Simulation summary

Al4RhRa (001) in Pmma by PBEsol => E_vac − E_F 2.1 eV
Pa5N7Te3 in P4/nmm, (001) surface by r²SCAN => E_vac − E_F 6.0 eV
Rh3Mn2Sb (10-13) in P-3m1 by r²SCAN => E_vac − E_F 4.3 eV
Ga5Ho3 (110) in Cmcm by r²SCAN => E_vac − E_F 4.0 eV
MgTiPt2 in I4/mmm, (213) surface by r²SCAN => E_vac − E_F 4.1 eV
Re4Ta3Ti (11-20) in R-3m by r²SCAN => E_vac − E_F 4.8 eV
Hf8Sc7Pb6N12 (001) in C2/m by r²SCAN => E_vac − E_F 4.6 eV
Ni9RuCu2 in P-3m1, (10-10) surface by r²SCAN => E_vac − E_F 4.6 eV
Hf3GeSi5 (001) in Cmcm by r²SCAN => E_vac − E_F 4.5 eV
Pd2HoSi (110) in Pnma by r²SCAN => E_vac − E_F 4.1 eV
Ti8O2N3 in C2/m, (100) surface by r²SCAN => E_vac − E_F 4.5 eV
AlB2-type YB2 (11-20) by r2SCAN+rVV10 => E_vac − E_F 3.1 eV
VZr2CrN4 (11-28) in P63/mmc by r²SCAN => E_vac − E_F 3.4 eV
VS2 (0001) in P-3m1 by rev-vdW-DF2 => E_vac − E_F 5.7 eV
Zr3AsN3 (2-1-11) in P-31m by r²SCAN => E_vac − E_F 4.8 eV
ZnTa5 (001) in P21/m by r²SCAN => E_vac − E_F 4.0 eV
BeZr2B3 (22-43) in R-3 by r²SCAN => E_vac − E_F 4.0 eV
Fe6CoPd in P4/mmm, (110) surface by r²SCAN => E_vac − E_F 4.6 eV
PdPt3Pb4 in P21/m, (102) surface by r²SCAN => E_vac − E_F 4.0 eV
Ir3LaB2 (11-22) in P6/mmm by r2SCAN+rVV10 => E_vac − E_F 3.7 eV
Pd3B2 (001) in Pbcn by r²SCAN => E_vac − E_F 4.6 eV
RhNi6Zr2 (130) in C2/m by r²SCAN => E_vac − E_F 4.3 eV
Rh2Sc5 (11-1) in C2/c by r²SCAN => E_vac − E_F 3.3 eV
In5Te6 (131) in C2/m by r2SCAN+rVV10 => E_vac − E_F 4.7 eV